r2SCAN meta-GGA gives an In atom (with a share of the trapped electrons; neighbours O at 2.12, 2.14, 2.27 and 2.44 Å; nearest metal In at 2.81 Å; 1.73 Å from the defect) at an O vacancy (charge 0; the missing O was bonded to 2 In and 1 Zn; nearest metals In at 1.7 Å, In at 2.0 Å, Zn at 2.6 Å, Ga at 3.4 Å and Ga at 3.7 Å) in amorphous InGaZnO4 (remark: a learned potential made the glass) a gain of s electrons in the atom's sphere (relative to the same atom without the defect) of 0.14.